First-principles data

formula; symmetry; method; Debye temperature Θ_D from the average sound velocity [K]
La2AsTe; R3m; DFT (PBEsol); 237.0
ScZn2SbO6; R3; DFT (PBEsol); 541.5